Calculated properties

According to transition-state theory with Eckart tunneling on PBE0-D3(BJ)//ωB97X-D3(BJ), the gas-phase reaction HfCpCl3 + cyclo[CH2SiH2CH2SiH2] → Hf(CH2SiH2CH2SiH2(cyclo[CHCHCHCHCH]))Cl3 (second reactant: a molecular model of a carbosilane ring of two Si; surface modeled: a low-k organosilicate) (remark: not checked against measurements; another of the model's groups binds in the highest saddle, which may lie too low) has a log₁₀[k∞(100 °C)/(cm³ molec⁻¹ s⁻¹)] of -42.7, a log₁₀[k∞(200 °C)/(cm³ molec⁻¹ s⁻¹)] of -37.1, a log₁₀[k∞(300 °C)/(cm³ molec⁻¹ s⁻¹)] of -33.5 and a log₁₀[k∞(400 °C)/(cm³ molec⁻¹ s⁻¹)] of -30.8. According to transition-state theory with Eckart tunneling on ωB97M-V//ωB97X-D3(BJ), the gas-phase reaction W(CH₃)₆ + HCOOH → W(HCOO)(CH₃)₅ + CH₄ (remark: this method missed its lab check on rates) has a log₁₀[k∞(100 °C)/(cm³ molec⁻¹ s⁻¹)] of -18.3, a log₁₀[k∞(200 °C)/(cm³ molec⁻¹ s⁻¹)] of -17.9, a log₁₀[k∞(300 °C)/(cm³ molec⁻¹ s⁻¹)] of -17.6 and a log₁₀[k∞(400 °C)/(cm³ molec⁻¹ s⁻¹)] of -17.3. According to transition-state theory with Eckart tunneling on ωB97M-V//ωB97X-D3(BJ), SiH₂I₂ + GeH₂ → GeH₃SiHI₂ (insertion, gas phase) (remark: this method missed its lab check on rates; part of the path wasn't followed, so the barrier may be higher; overstated, as the saddle lies below the reactants; may be far slower at low pressure) has a log₁₀[k∞(100 °C)/(cm³ molec⁻¹ s⁻¹)] of -10.7, a log₁₀[k∞(200 °C)/(cm³ molec⁻¹ s⁻¹)] of -11.3, a log₁₀[k∞(300 °C)/(cm³ molec⁻¹ s⁻¹)] of -11.6 and a log₁₀[k∞(400 °C)/(cm³ molec⁻¹ s⁻¹)] of -11.9. At the transition-state theory with Eckart tunneling on r²SCAN-D4//ωB97X-D3(BJ) level, the gas-phase oxidative addition CuCl + GeH4 → CuH(GeH3)Cl (remark: the same calculation in ωB97M-V missed its lab check on rates; needs a change of spin, so may be far slower; may be far slower at low pressure; a path in another spin may be far faster) shows a log10 of the high-pressure-limit rate constant (cm³ molecule⁻¹ s⁻¹) for the triplet pathway at 100 °C of -36.0, a log10 of the high-pressure-limit rate constant (cm³ molecule⁻¹ s⁻¹) for the triplet pathway at 200 °C of -30.6, a log10 of the high-pressure-limit rate constant (cm³ molecule⁻¹ s⁻¹) for the triplet pathway at 300 °C of -27.1 and a log10 of the high-pressure-limit rate constant (cm³ molecule⁻¹ s⁻¹) for the triplet pathway at 400 °C of -24.5. At the transition-state theory with Eckart tunneling on PW6B95-D3(BJ)//ωB97X-D3(BJ) (ωB97X-V for some structures) level, the gas-phase silylation Ni(tmeda)Cl2 + SiHCl3 → Ni(SiCl3)(tmeda)Cl + HCl (tmeda: tetramethylethylenediamine) (remark: not checked against measurements) shows a log₁₀[k∞(100 °C)/(cm³ molec⁻¹ s⁻¹)] of -31.9, a log₁₀[k∞(200 °C)/(cm³ molec⁻¹ s⁻¹)] of -28.5, a log₁₀[k∞(300 °C)/(cm³ molec⁻¹ s⁻¹)] of -26.2 and a log₁₀[k∞(400 °C)/(cm³ molec⁻¹ s⁻¹)] of -24.6. According to transition-state theory with Eckart tunneling on r²SCAN-D4//ωB97X-D3(BJ), the gas-phase oxidative-addition pathway from RhCl₃ + Si₂H₆ to Rh(SiH₃)₂Cl₃ (remark: the same calculation in ωB97M-V missed its lab check on rates; in ωB97M-V at 300 °C it's limited by collisions, so only an upper bound; a ground state's spin is unsure; one step's saddle wasn't found in DFT; needs a change of spin, so may be far slower; overstated, as the saddle lies below the reactants; may be far slower at low pressure; a path in another spin may be far faster) has a log10 of the high-pressure-limit rate constant (cm³ molecule⁻¹ s⁻¹) for the triplet pathway at 100 °C of -9.5, a log10 of the high-pressure-limit rate constant (cm³ molecule⁻¹ s⁻¹) for the triplet pathway at 200 °C of -9.4, a log10 of the high-pressure-limit rate constant (cm³ molecule⁻¹ s⁻¹) for the triplet pathway at 300 °C of -9.4 and a log10 of the high-pressure-limit rate constant (cm³ molecule⁻¹ s⁻¹) for the triplet pathway at 400 °C of -9.4. According to transition-state theory with Eckart tunneling on PW6B95-D3(BJ)//ωB97X-D3(BJ), the gas-phase protolysis IrCl(CO)3 + H2O2 → Ir(OOH)(CO)3 + HCl (remark: the same calculation in ωB97M-V missed its lab check on rates) has a log₁₀[k∞(100 °C)/(cm³ molec⁻¹ s⁻¹)] of -23.7, a log₁₀[k∞(200 °C)/(cm³ molec⁻¹ s⁻¹)] of -21.9, a log₁₀[k∞(300 °C)/(cm³ molec⁻¹ s⁻¹)] of -20.6 and a log₁₀[k∞(400 °C)/(cm³ molec⁻¹ s⁻¹)] of -19.7. According to transition-state theory with Eckart tunneling on PW6B95-D3(BJ)//ωB97X-D3(BJ), the protonolysis reaction TiF₄ + CH₃C(O)OH → Ti(CH₃C(O)O)F₃ + HF in the gas phase (remark: the same calculation in ωB97M-V missed its lab check on rates) has a log₁₀[k∞(100 °C)/(cm³ molec⁻¹ s⁻¹)] of -17.3, a log₁₀[k∞(200 °C)/(cm³ molec⁻¹ s⁻¹)] of -16.6, a log₁₀[k∞(300 °C)/(cm³ molec⁻¹ s⁻¹)] of -16.2 and a log₁₀[k∞(400 °C)/(cm³ molec⁻¹ s⁻¹)] of -15.8. At the transition-state theory with Eckart tunneling on PBE0-D3(BJ)//ωB97X-D3(BJ) level, the gas-phase protolysis TaH3Cp2 + HCl → TaH3CpCl + CpH (remark: the same calculation in ωB97M-V missed its lab check on rates) shows a log₁₀[k∞(100 °C)/(cm³ molec⁻¹ s⁻¹)] of -35.1, a log₁₀[k∞(200 °C)/(cm³ molec⁻¹ s⁻¹)] of -30.4, a log₁₀[k∞(300 °C)/(cm³ molec⁻¹ s⁻¹)] of -27.3 and a log₁₀[k∞(400 °C)/(cm³ molec⁻¹ s⁻¹)] of -25.1. According to transition-state theory with Eckart tunneling on PW6B95-D3(BJ)//ωB97X-D3(BJ), the protonolysis reaction Al(C₂H₅)₃ + CH₃C(O)OH → Al(CH₃C(O)O)(C₂H₅)₂ + C₂H₆ in the gas phase (remark: the same calculation in ωB97M-V missed its lab check on rates; in ωB97M-V at 300 °C it's limited by collisions, so only an upper bound; overstated, as the saddle lies below the reactants) has a log₁₀[k∞(100 °C)/(cm³ molec⁻¹ s⁻¹)] of -9.5, a log₁₀[k∞(200 °C)/(cm³ molec⁻¹ s⁻¹)] of -9.4, a log₁₀[k∞(300 °C)/(cm³ molec⁻¹ s⁻¹)] of -9.4 and a log₁₀[k∞(400 °C)/(cm³ molec⁻¹ s⁻¹)] of -9.5. According to transition-state theory with Eckart tunneling on PW6B95-D3(BJ)//ωB97X-D3(BJ), the gas-phase reaction RhH(PF₃)₄ + HCl → RhCl(PF₃)₄ + H₂ (remark: the same calculation in ωB97M-V missed its lab check on rates) has a log₁₀[k∞(100 °C)/(cm³ molec⁻¹ s⁻¹)] of -33.0, a log₁₀[k∞(200 °C)/(cm³ molec⁻¹ s⁻¹)] of -28.8, a log₁₀[k∞(300 °C)/(cm³ molec⁻¹ s⁻¹)] of -26.1 and a log₁₀[k∞(400 °C)/(cm³ molec⁻¹ s⁻¹)] of -24.1. At the transition-state theory with Eckart tunneling on PW6B95-D3(BJ)//ωB97X-D3(BJ) level, the protonolysis reaction Ga(CH₃)₃ + CH₃C(O)OH → Ga(CH₃C(O)O)(CH₃)₂ + CH₄ in the gas phase (remark: the same calculation in ωB97M-V missed its lab check on rates; overstated, as the saddle lies below the reactants) shows a log₁₀[k∞(100 °C)/(cm³ molec⁻¹ s⁻¹)] of -12.0, a log₁₀[k∞(200 °C)/(cm³ molec⁻¹ s⁻¹)] of -12.5, a log₁₀[k∞(300 °C)/(cm³ molec⁻¹ s⁻¹)] of -12.9 and a log₁₀[k∞(400 °C)/(cm³ molec⁻¹ s⁻¹)] of -13.1. According to transition-state theory with Eckart tunneling on PBE0-D3(BJ)//ωB97X-D3(BJ), the gas-phase ligand exchange Ru(Me-amd)2(CO)2 + BCl3 → Ru(Me-amd)Cl(CO)2 + BCl2N(C(CH3)(NCH3))(CH3) (Me-amd: N,N'-dimethylacetamidinate) (remark: not checked against measurements; overstated, as the saddle lies below the reactants) has a log₁₀[k∞(100 °C)/(cm³ molec⁻¹ s⁻¹)] of -14.0, a log₁₀[k∞(200 °C)/(cm³ molec⁻¹ s⁻¹)] of -14.5, a log₁₀[k∞(300 °C)/(cm³ molec⁻¹ s⁻¹)] of -14.7 and a log₁₀[k∞(400 °C)/(cm³ molec⁻¹ s⁻¹)] of -14.8. According to transition-state theory with Eckart tunneling on ωB97M-V//ωB97X-D3(BJ), the gas-phase protolysis TaH3Cp2 + CH3C(O)OH → TaH2(CH3C(O)O)Cp2 + H2 (remark: this method missed its lab check on rates; part of the path wasn't followed, so the barrier may be higher) has a log₁₀[k∞(100 °C)/(cm³ molec⁻¹ s⁻¹)] of -27.2, a log₁₀[k∞(200 °C)/(cm³ molec⁻¹ s⁻¹)] of -24.6, a log₁₀[k∞(300 °C)/(cm³ molec⁻¹ s⁻¹)] of -22.9 and a log₁₀[k∞(400 °C)/(cm³ molec⁻¹ s⁻¹)] of -21.7. According to transition-state theory with Eckart tunneling on PW6B95-D3(BJ)//ωB97X-D3(BJ), the gas-phase abstraction TiCpCl3 + GeH3 → TiCpCl2 + GeH3Cl (remark: not checked against measurements) has a log₁₀[k∞(100 °C)/(cm³ molec⁻¹ s⁻¹)] of -13.4, a log₁₀[k∞(200 °C)/(cm³ molec⁻¹ s⁻¹)] of -13.6, a log₁₀[k∞(300 °C)/(cm³ molec⁻¹ s⁻¹)] of -13.7 and a log₁₀[k∞(400 °C)/(cm³ molec⁻¹ s⁻¹)] of -13.7. According to transition-state theory with Eckart tunneling on r²SCAN-D4//ωB97X-D3(BJ), the gas-phase protolysis Cu(P(CH3)3)(acac) + HCl → Cu(P(CH3)3)Cl + Hacac (Hacac: acetylacetone (enol), acac: acetylacetonate) (remark: the same calculation in ωB97M-V missed its lab check on rates; overstated, as the saddle lies below the reactants) has a log₁₀[k∞(100 °C)/(cm³ molec⁻¹ s⁻¹)] of -10.7, a log₁₀[k∞(200 °C)/(cm³ molec⁻¹ s⁻¹)] of -11.5, a log₁₀[k∞(300 °C)/(cm³ molec⁻¹ s⁻¹)] of -11.9 and a log₁₀[k∞(400 °C)/(cm³ molec⁻¹ s⁻¹)] of -12.2. At the transition-state theory with Eckart tunneling on PW6B95-D3(BJ)//ωB97X-D3(BJ) level, the gas-phase reaction PtF₆ + CH₃OH → Pt(CH₃O)F₅ + HF (remark: the same calculation in ωB97M-V missed its lab check on rates; in ωB97M-V at 300 °C it's limited by collisions, so only an upper bound; overstated, as the saddle lies below the reactants; strong spin-orbit coupling is left out) shows a log₁₀[k∞(100 °C)/(cm³ molec⁻¹ s⁻¹)] of -9.4, a log₁₀[k∞(200 °C)/(cm³ molec⁻¹ s⁻¹)] of -9.3, a log₁₀[k∞(300 °C)/(cm³ molec⁻¹ s⁻¹)] of -9.3 and a log₁₀[k∞(400 °C)/(cm³ molec⁻¹ s⁻¹)] of -9.4. At the transition-state theory with Eckart tunneling on PBE0-D3(BJ)//ωB97X-D3(BJ) level, the vapor-phase abstraction reaction of (ethylcyclopentadienyl)dicarbonylrhodium with NH₂ to Rh(cyclo[C(CHCH₃)CHCHCHCH])(CO)₂ + NH₃ (remark: not checked against measurements) shows a log₁₀[k∞(100 °C)/(cm³ molec⁻¹ s⁻¹)] of -13.6, a log₁₀[k∞(200 °C)/(cm³ molec⁻¹ s⁻¹)] of -13.5, a log₁₀[k∞(300 °C)/(cm³ molec⁻¹ s⁻¹)] of -13.3 and a log₁₀[k∞(400 °C)/(cm³ molec⁻¹ s⁻¹)] of -13.2. According to transition-state theory with Eckart tunneling on ωB97M-V//ωB97X-D3(BJ), the metathesis reaction Ir(CH₃)₃F₃ + Al(CH₃)₃ → Ir(CH₃)₄F₂ + Al(CH₃)₂F in the gas phase (remark: not checked against measurements; part of the path wasn't followed, so the barrier may be higher; overstated, as the saddle lies below the reactants; the pair may be trapped as a complex; strong spin-orbit coupling is left out) has a log₁₀[k∞(100 °C)/(cm³ molec⁻¹ s⁻¹)] of -9.5, a log₁₀[k∞(200 °C)/(cm³ molec⁻¹ s⁻¹)] of -9.5, a log₁₀[k∞(300 °C)/(cm³ molec⁻¹ s⁻¹)] of -10.0 and a log₁₀[k∞(400 °C)/(cm³ molec⁻¹ s⁻¹)] of -10.7. At the transition-state theory with Eckart tunneling on CCSD(T)//ωB97X-D3(BJ) level, the gas-phase reaction Ir(OH)₃F₃ + H₂O → Ir(OH)₄F₂ + HF (remark: the same calculation in ωB97M-V missed its lab check on rates; strong spin-orbit coupling is left out; its basis overbinds saddles with such heavy atoms, so the barrier is probably too low) shows a log₁₀[k∞(100 °C)/(cm³ molec⁻¹ s⁻¹)] of -35.5, a log₁₀[k∞(200 °C)/(cm³ molec⁻¹ s⁻¹)] of -30.7, a log₁₀[k∞(300 °C)/(cm³ molec⁻¹ s⁻¹)] of -27.6 and a log₁₀[k∞(400 °C)/(cm³ molec⁻¹ s⁻¹)] of -25.4. According to transition-state theory with Eckart tunneling on r²SCAN-D4//ωB97X-D3(BJ), the gas-phase ligand exchange SnH3(CH3) + AlH3 → SnH4 + AlH2(CH3) (remark: not checked against measurements) has a log₁₀[k∞(100 °C)/(cm³ molec⁻¹ s⁻¹)] of -17.3, a log₁₀[k∞(200 °C)/(cm³ molec⁻¹ s⁻¹)] of -16.4, a log₁₀[k∞(300 °C)/(cm³ molec⁻¹ s⁻¹)] of -15.8 and a log₁₀[k∞(400 °C)/(cm³ molec⁻¹ s⁻¹)] of -15.3. According to transition-state theory with Eckart tunneling on PBE0-D3(BJ)//ωB97X-D3(BJ), the gas-phase ligand exchange SnH3(CH3) + BH3 → SnH4 + BH2CH3 (remark: not checked against measurements) has a log₁₀[k∞(100 °C)/(cm³ molec⁻¹ s⁻¹)] of -16.9, a log₁₀[k∞(200 °C)/(cm³ molec⁻¹ s⁻¹)] of -16.1, a log₁₀[k∞(300 °C)/(cm³ molec⁻¹ s⁻¹)] of -15.5 and a log₁₀[k∞(400 °C)/(cm³ molec⁻¹ s⁻¹)] of -15.1. According to transition-state theory with Eckart tunneling on PW6B95-D3(BJ)//ωB97X-D3(BJ), the gas-phase reaction Ru(acac)2(CO) + cyclo[NHSiH2NHSiH2] → RuH(cyclo[NSiH2NHSiH2])(acac)2(CO) (second reactant: a molecular model of a silazane ring of two Si; surface modeled: silicon nitride; acac: acetylacetonate) (remark: not checked against measurements; the pair has a much lower bound form, so the molecule may stay on the site instead; a structure keeps a stray imaginary mode) has a log₁₀[k∞(100 °C)/(cm³ molec⁻¹ s⁻¹)] of -42.4, a log₁₀[k∞(200 °C)/(cm³ molec⁻¹ s⁻¹)] of -36.7, a log₁₀[k∞(300 °C)/(cm³ molec⁻¹ s⁻¹)] of -33.0 and a log₁₀[k∞(400 °C)/(cm³ molec⁻¹ s⁻¹)] of -30.4. According to transition-state theory with Eckart tunneling on PW6B95-D3(BJ)//ωB97X-D3(BJ), the gas-phase protolysis Rh(MeCp)(chd) + PH3 → Rh(PH2)(chd) + MeCpH (MeCpH: 1-methylcyclopentadiene, chd: 1,3-cyclohexadiene) (remark: the same calculation in ωB97M-V missed its lab check on rates) has a log₁₀[k∞(100 °C)/(cm³ molec⁻¹ s⁻¹)] of -31.6, a log₁₀[k∞(200 °C)/(cm³ molec⁻¹ s⁻¹)] of -27.7, a log₁₀[k∞(300 °C)/(cm³ molec⁻¹ s⁻¹)] of -25.2 and a log₁₀[k∞(400 °C)/(cm³ molec⁻¹ s⁻¹)] of -23.4.